1. baddeleyite-type hafnium oxide, substitutional Ca on the Hf site neighboring substitutional Nb on the Hf site, charge 0, spin 1/2, about C1 symmetry, nucleus: Hf with 7 O at 2.04 to 2.20 Å, 2.09 Å from the atom with the most spin: DFT-HSE06 (remark: this charge is never the stable one) Voronoi spin population of the atom -0.017 electrons, N_s↑ − N_s↓ in the atom's PAW sphere -0.001 electrons, local p-channel spin population (PAW-sphere projection) -0.001 electrons, integrated d spin density inside the atomic PAW sphere -0.018 electrons
2. V_N + 2H defect close to the Al2O3/Al0.25Ga0.75N(0001) interface, 1.5 Å into the Al0.25Ga0.75N from interface 1, the Ga face, (0001), of Al0.25Ga0.75N against Al2O3: DFT-HSE06 (remark: one site in one model; its depth differs with its charge; this method missed its lab check) energy of the +3/+1 transition level relative to the valence-band edge of Al0.25Ga0.75N 2.15 eV